Calculated properties

[r2SCAN] orthorhombic nickel monosilicide (NiSi) [Pnma], Ir diffusing by the vacancy mechanism, solute Ir substituted for Si plus an Si vacancy as the starting pair, whose minimum-energy configuration has Ir on the Ni site, b < a < c: iridium Bader net charge in the minimum-energy state = -1.88 e, Ir magnetic moment in the lowest-energy configuration = 0 μ_B, relaxation volume in the lowest-energy state = -1.5 Å³, shortest Ir-Si distance in the lowest-energy state = 2.32 Å, shortest Ir-Ni distance in the lowest-energy state = 2.61 Å
[r2SCAN on r2SCAN+rVV10 geometries] Ir(111) with one fcc-bound O atom per four top-layer Ir atoms (2×2 periodicity), surface Ir atom (bonded to 9 Ir, and to O and C of the adsorbate; 1.2 Å below the adsorbate-free surface's top heavy atom) beside intact adsorbed Co(CO)3(NO), coverage 0.98 × 10¹⁴ cm⁻² (remark: partly dissociated, with a bond stretched by over 18%; at best metastable, as a reacted form is lower): atoms-in-molecules (AIM) charge on Ir in the ground state = 0.14 e, final-state Bader charge of Ir, including the core-hole charge = -0.02 e